{"formula": "(111)-oriented silicon in which every top surface atom carries one H atom", "case": "etch step (*Si)Si(OH)3 + HF(g) → *SiH + SiF(OH)3(g) (HF breaking the last Si-Si back bond), simulation box with 1.15 nm² in-plane area", "xc": "transition-state theory on r2SCAN+rVV10", "remark": "this method missed its lab check on barriers", "log₁₀ of the barrier-crossing rate (s⁻¹ per free site) from the gas phase at 25 °C and 1 Torr": -13.7, "log₁₀ of the barrier-crossing rate (s⁻¹ per free site) from the gas phase at 250 °C and 1 Torr": -7.0, "log₁₀ of the barrier-crossing rate (s⁻¹ per free site) from the gas phase at 600 °C and 1 Torr": -3.4, "log₁₀ of the surface reaction rate constant k (s⁻¹) from the adsorbed state at 25 °C": -12.3, "log₁₀ of the surface reaction rate constant k (s⁻¹) from the adsorbed state at 250 °C": -1.9, "log₁₀ of the surface reaction rate constant k (s⁻¹) from the adsorbed state at 600 °C": 3.7}
{"formula": "amorphous SiO₂ film surface carrying 4.1 fluorine atoms per nm²", "case": "ligand transfer F* + SiCl2(CH3)2 → Cl* + SiFCl(CH3)2, which hands Cl to a top Si atom (originally bonded to 3 O and 1 F), periodic surface cell, 1.45 nm² in area", "xc": "transition-state theory on RPBE//r2SCAN+rVV10", "remark": "r2SCAN+rVV10 missed its lab check on barriers; one patch of a glass that a learned potential made", "log10 r (r in s⁻¹ per free site) from the gas phase at 1 Torr, 150 °C": -27.7, "log10 r (r in s⁻¹ per free site) from the gas phase at 1 Torr, 250 °C": -22.4, "log10 r (r in s⁻¹ per free site) from the gas phase at 1 Torr, 350 °C": -18.7}